First-principles data

HSE06 on r²SCAN+rVV10 geometries run on Nd/Ta-substituted TiO2 with the α-PbO2 crystal structure (1 Ti-site Nd and 1 Ti-site Ta per 16 f.u.), most stable configuration found, fully relaxed cell (remark: the same calculation in r2SCAN+rVV10 missed its lab check; the rutile cell is partly reconstructed; the rutile cell can't hold a distortion that may lower it; the α-PbO2-type cell is partly reconstructed; the frozen 4f shell biases this method; these methods wrongly put other TiO2 phases below rutile; the α-PbO2-type cell's phonons weren't tested) finished: relative phase energy E − E(rutile) = -44.5 meV per formula unit
HSE06 on r²SCAN+rVV10 geometries run on α-PbO2-type TiO2 with 1 In for Ti and 1 Cl for O in 16 formula units, lowest arrangement found, stress-free (remark: the same calculation in r2SCAN+rVV10 missed its lab check; the rutile cell can't hold a distortion that may lower it; these methods wrongly put other TiO2 phases below rutile; the α-PbO2-type cell's phonons weren't tested) finished: relative phase energy E − E(rutile) = 13.7 meV per formula unit
LDA run on Y/W-substituted TiO2 with the α-PbO2 crystal structure (2 Ti-site Y and 1 Ti-site W per 16 f.u.), most stable configuration found, fully relaxed cell (remark: the same calculation in r2SCAN+rVV10 missed its lab check; the rutile cell can't hold a distortion that may lower it; the α-PbO2-type cell is partly reconstructed; these methods wrongly put other TiO2 phases below rutile; the α-PbO2-type cell's phonons weren't tested) finished: relative phase energy E − E(rutile) = -78.0 meV per formula unit
r²SCAN+rVV10 run on anatase-phase TiO2 with antimony substituting for 4 of the titanium atoms and 1 titanium vacancy in 16 formula units, most stable configuration found, fully relaxed cell (remark: this method missed its lab check; the rutile cell can't hold a distortion that may lower it; these methods wrongly put other TiO2 phases below rutile) finished: relative phase energy E − E(rutile) = 111.8 meV per formula unit
r²SCAN+rVV10 run on α-PbO2-type TiO2 with 1 B for Ti and 1 Ta for Ti in 16 formula units, lowest arrangement found, stress-free (remark: this method missed its lab check; the rutile cell can't hold a distortion that may lower it; these methods wrongly put other TiO2 phases below rutile; the α-PbO2-type cell's phonons weren't tested) finished: relative phase energy E − E(rutile) = -10.1 meV per formula unit
LDA run on α-PbO2-structured TiO2 with 1 Ti replaced by Sb and 1 O replaced by N in a cell of 16 formula units, most stable configuration found, fully relaxed cell (remark: the same calculation in r2SCAN+rVV10 missed its lab check; these methods wrongly put other TiO2 phases below rutile; the α-PbO2-type cell's phonons weren't tested) finished: relative phase energy E − E(rutile) = -29.9 meV per formula unit
HSE06 on r²SCAN+rVV10 geometries run on α-PbO2-type polymorph of TiO2 with 1 substitutional C (Ti site) per 16 TiO2 units, cell relaxed at zero pressure (remark: the same calculation in r2SCAN+rVV10 missed its lab check; these methods wrongly put other TiO2 phases below rutile; the α-PbO2-type cell's phonons weren't tested) finished: relative phase energy E − E(rutile) = 9.1 meV per formula unit
LDA run on anatase cell of 16 TiO2 units in which tungsten replaces 1 of the titanium atoms and nitrogen replaces 2 of the oxygen atoms, most stable configuration found, fully relaxed cell (remark: the same calculation in r2SCAN+rVV10 missed its lab check; these methods wrongly put other TiO2 phases below rutile) finished: relative phase energy E − E(rutile) = -32.5 meV per formula unit
HSE06 on r²SCAN+rVV10 geometries run on anatase cell of 16 TiO2 units in which zinc replaces 1 of the titanium atoms and fluorine replaces 2 of the oxygen atoms, most stable configuration found, fully relaxed cell (remark: the same calculation in r2SCAN+rVV10 missed its lab check; these methods wrongly put other TiO2 phases below rutile) finished: relative phase energy E − E(rutile) = -62.0 meV per formula unit
r²SCAN+rVV10 run on Ta/Li-substituted TiO2 with the α-PbO2 crystal structure (3 Ti-site Ta and 1 Ti-site Li per 16 f.u.), most stable configuration found, fully relaxed cell (remark: this method missed its lab check; the rutile cell can't hold a distortion that may lower it; these methods wrongly put other TiO2 phases below rutile; the α-PbO2-type cell's phonons weren't tested) finished: relative phase energy E − E(rutile) = -18.0 meV per formula unit